Calculated properties

cubic GaPa4Se3 (space group Pm-3m, No. 221) by r²SCAN -> E_form -1.05 eV per atom
monoclinic Al2WTe4 (space group P21/m, No. 11), no spin by r2SCAN+rVV10 -> E_form -0.34 eV per atom
monoclinic ScSnSbS5 (space group P21/m, No. 11) by r2SCAN+rVV10 -> E_form -0.96 eV per atom
triclinic IrPtSnSiSb (space group P1, No. 1) by r2SCAN+rVV10 -> E_form -0.55 eV per atom
tetragonal Nb2V5Cu3 (space group P4/nmm, No. 129) by r²SCAN -> E_form 0.04 eV per atom
orthorhombic Cu3PdSbSe5 (space group P212121, No. 19) by r2SCAN+rVV10 -> E_form -0.18 eV per atom
tetragonal MnAuNbS4 (space group P4/nmm, No. 129) by r2SCAN+rVV10 -> E_form -0.62 eV per atom
rhombohedral Co8Ni5 (space group R-3m, No. 166) by r²SCAN -> E_form 0.03 eV per atom